DFT results

NaCuCO₃ [P2₁/m], gap: HSE06, wavelength: 589, thickness: 500
functional: r²SCAN with independent particles and HSE06's gap
polarization anisotropy of the absorption onset: 1.16 eV
α at λ = 589 nm: 0.00 per μm
photovoltaic efficiency limit for an absorber thickness of 500 nm: 0.7 %
high-frequency dielectric constant ε∞ in the independent-particle approximation: 3.37
constringence: 16.0

KOCN (potassium cyanate) [R3̄m]
functional: HSE06
calculated Eg: 5.69 eV